Calculated properties

Within r²SCAN+rVV10, the clean C(100)-(2×1) surface of diamond, with symmetric dimers, after uptake of 15.8 F atoms/nm² (surface unit cell of 1.01 nm²) (remark: from a provisional projection; r2SCAN+rVV10's magnetism here may be an artefact) is found to have an ICOHP(F-C), mean for added F bonded to 1 C of -13.04 eV and an average F–C ICOBI of added F atoms coordinated to 1 C of 0.92.